Simulation summary

SnC2Si9 in Cm
functional: GFN1-xTB (tight binding)
calculated band-gap energy: 0.00 eV